Calculated properties

## Rb₂AsAgCl₆ (space group Fm3̄m)
HSE06 results
density ρ: 3.354 g/cm3
average nearest-neighbor distance ⟨dNN⟩: 2.746 Å
lattice parameter a: 10.39 Å
mean distance d_avg of the 6 nearest atoms from the As site: 2.486 Å

## CrAu₈ (space group I4/mmm)
HSEsol results
total magnetic moment per atom: 0.50 μB per atom

## KLiZnO₂ (space group P3m1)
PBEsol results
average volume per atom: 12.4 A^3/atom

## TaNb3S8 (space group C2/m)
rVV10 results
wavenumber of the lowest-lying optical phonon at the Brillouin zone centre (negative if imaginary): 86.66 cm⁻¹

## KNa₂P (space group Pmmn), biaxial ε∥ = -0.75%, (001) plane
WC results
remark: without LO-TO splitting
highest phonon wavenumber at q = 0 (without LO–TO splitting): 238 cm⁻¹

## AgSnBi (space group F4̄3m)
PBEsol results
density of states within about 0.2 eV of the Fermi energy: 0.353 states/eV per atom
mean Fermi speed: 6.221 10⁵ m/s
GH: 7.79 GPa
polycrystalline Young's modulus (Hill): 22.46 GPa
elastic constant C11: 87.75 GPa
elastic constant C12: 54.08 GPa

## LiYPtSn (space group F-43m)
PBEsol on HSE06 bands + SOC results
isotropically averaged electron mobility μe at 300 K: 32.75 cm²/Vs
directionally averaged hole mobility at 300 K: 200.8 cm²/Vs

## SrAgO₂ (space group C2/m), under uniaxial strain of -1.2% in the [001] direction
r²SCAN results
average volume per atom: 15.3 A^3/atom

## CdHgZn2S4 (space group R3m), -4.5% uniaxial strain along [11-20]
r²SCAN results
remark: without LO-TO splitting
highest phonon wavenumber at q = 0 (without LO–TO splitting): 339 cm⁻¹

## CoFe8 (space group I4/mmm)
r2SCAN+rVV10 results
ΔEf: 0.68 eV/atom

## MnAlSi (space group I4/mmm)
HSE06 results
density of states within about 0.2 eV of the Fermi energy: 0.222 states/eV per atom

## rhombohedral graphite (carbon)
optPBE-vdW results
wavenumber of the lowest-lying optical phonon at the Brillouin zone centre (negative if imaginary): 852.8 cm⁻¹